At the DFT (r2SCAN) level, fcc copper shows a bulk modulus B of 161 GPa. Experiment gives it a bulk modulus of 140 GPa (293 K, soft).
At the DFT-LDA level, CuSbBr4 (P2/m, No. 10) shows a bulk modulus B of 35 GPa.
At the PET-MAD-S 1.6 (machine-learned potential) level, HfC (Fm-3m) (on the lattice of TaC) shows a bulk modulus B of 335 GPa. In the lab, unstrained HfC (Fm-3m) shows a bulk modulus of 241 GPa (298 K).
According to MACE-MPA-0 (machine-learned potential), Hf2ZrVO8 (C2/m, No. 12) has a bulk modulus B of 241 GPa.
At the DFT (PBEsol) level, β-HgS (F-43m) shows a bulk modulus B of 60 GPa. Experimentally, HgS (phase not stated) has a bulk modulus of 68.6 GPa.
At the MACE-MPA-0 (machine-learned potential) level, RbLaOSe (Pmm2, No. 25) shows a bulk modulus B of 30 GPa.
At the PET-OMAD-S (machine-learned potential) level, RhAuGe2 (Pmn2_1, No. 31) shows a bulk modulus B of 142 GPa.
According to MACE-MPA-0 (machine-learned potential), SrAl2TiO6 (P-3m1, No. 164) has a bulk modulus B of 146 GPa.
At the DFT (PBE) level, ordered LuAs0.75P0.25 (Pm-3m, No. 221) (remark: doubtful) shows a bulk modulus B of 85 GPa.
According to MACE-MPA-0 (machine-learned potential), Fe3Ge (Pm-3m, No. 221) has a bulk modulus B of 170 GPa.
At the PET-OMat-S (machine-learned potential) level, Mn2CoPd (P4/mmm, No. 123) shows a bulk modulus B of 152 GPa.
According to PET-MAD-S 1.6 (machine-learned potential), CdBeSSe (Pmm2) has a bulk modulus B of 68 GPa.